DFT results

crystal; system; theory; remark; lower bound on log10 of the ratio of uptake rates, Co(0001) to SiOCH, at 150 °C; upper bound on log10 of the uptake-rate ratio, Co(0001) to SiOCH, at 150 °C
bare Co(0001) versus methylated amorphous SiO2 (a model of SiOCH), with 2.8 Si-CH3 and 1.4 OH per nm²; "initial uptake of bis(ethylcyclopentadienyl)ruthenium after the inhibitor acetylacetone (enol) (100 Pa; a layer with a one-molecule gap in each cell wherever it stays), precursor at 10 Pa"; transition-state theory on r²SCAN+rVV10 (no better than guessing on published processes); "this method missed its lab check on sticking probabilities; first steps on ideal surfaces, not a film's selectivity; one patch of a glass that a learned potential made; the limits are for a further step that takes 1 s or no time; the slab may have a lower form; this approach missed its lab check on selectivity; uptake on Co(0001) may be too high; uptake on SiOCH may be too high"; 17.0; 20.9